Within DFT-HSE06, a neutral Mg antisite on the Y site in hexagonal ZnCuAgY₃Mg₃ in P6̄, hexagonal (calculated in a cell of 27 atoms) is found to have an average DOS within approximately ±0.4 eV of the Fermi level of 0.632 states/eV per atom.
Within optB88-vdW, a neutral Bi vacancy defect in rhombohedral Bi₂AuSb in R3̄m, rhombohedral (calculated in a cell of 28 atoms) is found to have an average DOS within approximately ±0.4 eV of the Fermi level of 0.484 states/eV per atom.
A neutral H interstitial defect in rhombohedral Pd₃PtSr₂ in R3̄m, rhombohedral (calculated in a cell of 24 atoms) was studied in DFT-r2SCAN, where its average DOS within approximately ±0.4 eV of the Fermi level equals 0.422 states/eV per atom.
A Ni-for-Cu substitution in tetragonal Cu₂AgPt in I4/mmm, tetragonal (1 in every 16 substituted) was studied in vdW-DF2, where its average DOS within approximately ±0.4 eV of the Fermi level equals 0.375 states/eV per atom.
Within WC, a Si-for-Al substitution (site 6 of 6) in trigonal Al₆Cu₃Co in P3m1, trigonal (1 in every 18 substituted) is found to have an average DOS within approximately ±0.4 eV of the Fermi level of 0.235 states/eV per atom.
A Mo-for-Hf substitution in tetragonal ZnNiRhHf in I4̄m2, tetragonal (1 in every 8 substituted) was studied in BLYP, where its average DOS within approximately ±0.4 eV of the Fermi level equals 0.459 states/eV per atom.
Within DFT-HSE06, Pb substituting for Ga (14-fold site) in YRuGa3 in Pm-3m (1 in 18) is found to have an average DOS within approximately ±0.4 eV of the Fermi level of 0.308 states/eV per atom.
A neutral Sb vacancy defect in tetragonal TaTi₂Sb in P4₂/mmc, tetragonal (calculated in a cell of 32 atoms) was studied in mTASK, where its average DOS within approximately ±0.4 eV of the Fermi level equals 1.147 states/eV per atom.